We ran GGA-PBEsol on CrSn8Ge7F48 in Fmmm (remark: the magnetic order is undecided) and found that its net magnetization is 0.03 Bohr magnetons per atom.
We ran r²SCAN on Cu4Ni4Zn in I4/mmm and found that its net magnetization is 0.00 Bohr magnetons per atom.
When orthorhombic perovskite zinc metagermanate is calculated with HSE, the net magnetization is 0.00 Bohr magnetons per atom.
We ran r²SCAN+rVV10 on CsSe2SnTe in P-1 and found that its net magnetization is 0.00 Bohr magnetons per atom.